DFT results

monoclinic hafnium oxide (P2_1/c), F-vacancy pair (F_O–V_O), on the O site with 4 Hf neighbours at a mean 2.20 Å and the O site with 3 Hf neighbours at a mean 2.08 Å, net spin 1 μB at charge +2 and 0 μB at charge +1, in a metastable form at charge +2
functional: r2SCAN
remark: the pair isn't bound at some charges; such barriers missed their lab check, and real ones can be far lower
nonradiative electron capture barrier in the Marcus approximation, charge state +2 before capture: 0.25 eV

sapphire (alumina), Al-site Hf, net spin 0 μB at charge +1 and 1 μB at charge 0
functional: HSE06
remark: such barriers missed their lab check, and real ones can be far lower
nonradiative electron capture barrier in the Marcus approximation, charge state +1 before capture: 0.01 eV

quartz (silica) (P3_221), Si-site Nb, net spin 2 μB at charge -1 and 1 μB at charge -2
functional: HISS
remark: one vibration describes it poorly; from an extrapolated curve; such barriers missed their lab check, and real ones can be far lower
nonradiative electron capture barrier in the Marcus approximation, charge state -1 before capture: 0.63 eV
Marcus-theory energy barrier to hole capture, initial charge -2: 1.45 eV

diamond cubic Si (Fd-3m), interstitial Fe next to interstitial H, net spin 3 μB at charge +2 and 2 μB at charge +1, in a metastable form at charge +2
functional: DD-r²SCAN
remark: one charge would lose its carrier to a band; the carrier changes its orbital on the way; such barriers missed their lab check, and real ones can be far lower
nonradiative electron capture barrier in the Marcus approximation, charge state +2 before capture: 1.72 eV
hole capture barrier Eb (classical, CCD, initial charge state q = +1): 0.08 eV
Marcus-theory energy barrier to hole capture, initial charge +1: 0.08 eV